- Cl-terminated Ge(001)-(2×1) except at the reaction site, reaction SiHCl3(g) → SiCl3* + H* (dissociative adsorption) at the two atoms of one dimer (bare Ge and bare Ge), surface cell area 2.56 nm²: rev-vdW-DF2//r2SCAN+rVV10 (remark: r2SCAN+rVV10 missed its lab check on barriers) forward reaction barrier from the adsorbed state 1.12 eV, E_TS relative to separated reactants 0.49 eV, activation energy for the back reaction 1.65 eV, ΔE‡_overall, largest rise from any state to a subsequent one 1.12 eV
- hydroxylated α-cristobalite SiO2(101) with 4.9 single silanols per nm², reaction O-Mn(iPr-amd)* + H2 → O-MnH* + HiPr-amd (co-reactant's ligand exchange; following O-H* + Mn(iPr-amd)2 → O-Mn(iPr-amd)* + HiPr-amd; the grafted Mn is bonded to one O and one OH of the surface; iPr-amd = N,N'-diisopropylacetamidinato), surface cell area 1.63 nm²: rev-vdW-DF2//r2SCAN+rVV10 (remark: r2SCAN+rVV10 missed its lab check on barriers; a lower path may exist) forward reaction barrier from the adsorbed state 0.95 eV, E_TS relative to separated reactants 0.90 eV, reverse barrier from the adsorbed products 0.83 eV, overall reaction barrier, maximum energy rise from any state to a subsequent state, including product desorption 1.51 eV
- 2×1-reconstructed silicon (001) surface passivated with hydrogen, reaction GeH3SiH3(g) + H* → GeH3* + SiH4(g) (exchange with a surface group; the molecule's Ge atom gives one of its own H atoms to the leaving group, and takes the surface's) at a surface Si atom, 2.36 nm² surface cell: HSE06-D3(BJ)//r2SCAN+rVV10 with a CCSD(T) cluster correction (remark: not checked against measurements) barrier height ΔE‡ referenced to the adsorbed reactant state 1.73 eV, TS energy relative to isolated reactants 1.24 eV, reverse barrier from the adsorbed products 1.86 eV, effective barrier with desorption included (largest climb from any state to a later one along the reaction path) 1.73 eV
- amorphous Si3N4 with 4.3 NH2 and 4.3 NH per nm², etch step (*N)2SiF2 + HF(g) → (*N)SiF3 + *NH (HF breaking the Si-N back bond, with a neighbouring group of the surface as the proton's relay; once the site has reacted with 1 HF), at the Si that starts bonded to F at 1.59, F at 1.60, N at 1.72 and N at 1.73 Å, whose 1.73 Å bond breaks, 1.16 nm² cell: HSE06-D3(BJ)//r2SCAN+rVV10 (remark: r2SCAN+rVV10 missed its lab check on barriers; its edge-sharing tetrahedra may be unusually reactive; one patch of a glass that a learned potential made; one site of one small amorphous model; the surface is metastable, as it has a lower form) ΔE‡ relative to the adsorbed reactants 1.17 eV, TS energy relative to isolated reactants 0.41 eV, energy barrier for the reverse reaction 1.65 eV